Simulation summary

crystal; space group; theory; magnetic moment per atom [μ_B/atom]
Rb2MnTiCl6; C2/m, monoclinic; HSE; 0.00
BaHSeI; C2/m, monoclinic; r²SCAN; 0.00